First-principles data

Q: What does diffusion Monte Carlo on cohesion (with LDA's fixed nodes) give for SrNa4SI4 in P4_2/m?
A: The atomisation energy per atom calculated with diffusion QMC is 2.95 eV per atom.

Q: What does diffusion Monte Carlo on cohesion (with LDA's fixed nodes) give for KAgO2 in Cmcm?
A: The atomisation energy per atom calculated with diffusion QMC is 2.77 eV per atom.

When SrO (Fm-3m) is measured, the cohesive energy is 1002 kJ/mol (heats of formation).
Task: estimate the diffusion Monte Carlo on cohesion (with LDA's fixed nodes) result for B1 strontium oxide.
Answer: atomisation energy per atom calculated with diffusion QMC 5.18 eV per atom

Q: What does diffusion Monte Carlo on cohesion (with LDA's fixed nodes) give for As2TeSe2 in R3m?
A: The atomisation energy per atom calculated with diffusion QMC is 2.65 eV per atom.